First-principles data

Crystal & Case & Theory & Remark & Outward kinetic energy left to the HfF4 once it has escaped (estimated after a recoil of 4.253 eV) [eV] \\
\hline
rearranged form of fluorinated monoclinic HfO2(-111), with F, then modified (O replaced by 2 F: 4.6 per nm²) & recoil ejection of HfF4 from the surface, kick along the outward normal to the group HfF4 as a whole with ligands that it shared with its neighbours, which has 2 Hf-F and 2 F-Hf bonds to the surface and whose Hf lies 1.26 Å below the highest atom, 1.31 nm² cell at 0 K & r²SCAN molecular dynamics & not checked against measurements; may be off, as the trajectory didn't conserve energy well & 0.01 \\